DFT results

Crystal	Space group	Case	Functional	Remark	Result
HfNCl	-	2D sheet	r²SCAN	-	EA 4.33 eV
WC-type TaN(11-20)	-	t_film = 10.3 Å	MACE-MPA-0 (machine-learned potential)	-	surface energy 2.66 J m-2
CoRu5NbTa	Immm	vanadium on the Nb site, 1 out of 4	RPBE	-	mean density of states in a window of roughly ±0.4 eV centred on E_F 1.125 states/eV per atom
SnSTe	P3m1	-	r²SCAN+rVV10	-	mean density of states in a window of roughly ±0.4 eV centred on E_F 0.319 states/eV per atom
NiPdSi2(010)	P2_1/m	t_film = 3.4 Å	PBE	-	electron work function 4.59 eV
Ni3CuAl4	R-3m	-	MACE-MPA-0 (machine-learned potential)	-	B_0 161 GPa
ScKO2	R-3m	-	PBEsol	-	computed direct gap E_g,dir 4.073 eV
SnGeO4(010)	P2_12_12	t_film = 10.2 Å	HSE06@PBE	-	EA 5.91 eV
MgI2	-	2D sheet	LDA	-	EA 2.80 eV
YCl3	P63/m	-	GW (G₀W₀@PBE)	-	computed bandgap energy 6.16 eV
PbSn2Si	P2_1/m	Sb on the Pb site, 1 out of 8	r²SCAN	-	mean density of states in a window of roughly ±0.4 eV centred on E_F 0.148 states/eV per atom
GaN	-	(110) slab, approximately 8 Å thick	HSE06@PBE	-	ionization potential (IP) 6.60 eV
HoS(110)	Fm-3m	t_film = 3.9 Å	PBE	-	spin polarisation of the electronic states near the Fermi level -69.31 %; maximum spin magnetic moment on a single atom 3.271 Bohr magnetons
L10 NiFe	P4/mmm	(110) surface, 3.6 Å film	PET-OMat-S (machine-learned potential)	-	surface energy 2.45 J m-2
marcasite-type OsAs2	-	C on the As site, 1 out of 16	r²SCAN	-	cell parameter a 5.395 Å; b lattice parameter 6.165 Å; cell parameter along the c axis 3.031 Å; avg. dopant–NN distance (4 neighbors) 2.333 Å; relative variation of the volume per atom -1.506 %
BiSbSe2Te	-	I on the Te site in a sheet, 1 out of 7	r²SCAN	-	cell parameter a 4.233 Å; vertical height h between the lowest and highest atoms 7.278 Å; avg. dopant–NN distance (6 neighbors) 3.396 Å; relative variation of the area per atom 2.203 %
SiGe(11-20)	P3m1	H-capped slab of thickness 7.9 Å	r²SCAN	-	ionization potential (IP) 4.70 eV
HfSi4C5(100)	I-4	t_film = 3.5 Å	r²SCANh	doubtful: the step to a band edge, which was taken from another method's bands, may not hold here	ionization potential (IP) 4.38 eV
SnCd2O4(010)	Pbam	t_film = 5.0 Å	LDA	-	EA 5.22 eV
SiGe3(11-20)	P3m1	H-capped slab of thickness 8.0 Å	PBE	-	EA 3.34 eV
MgCdICl3	-	sheet	PBEsol	-	EA 3.59 eV
CuAl5Ir	P-6m2	Au on the Al site (site 6 of 6), 10% Au substitution	PBE	-	mean density of states in a window of roughly ±0.4 eV centred on E_F 0.412 states/eV per atom
Hf3TiNb2N6	C2/m	(100) surface, 6.7 Å film	RPBE	-	mean density of states in a window of roughly ±0.2 eV centred on E_F 0.356 states/eV per atom
LiNa3H8O4Cl4	C2/m	-	SevenNet-0 (machine-learned potential)	-	enthalpy of formation -1.40 eV per atom